1. Hf(OMe)4 adsorbed on Mo(110), with half a layer of O in threefold hollows (2×1), coverage 0.89 per nm², intact: vdW-DF2 shortest bond length between an Hf atom of the adsorbate and an O atom of the surface 2.31 Å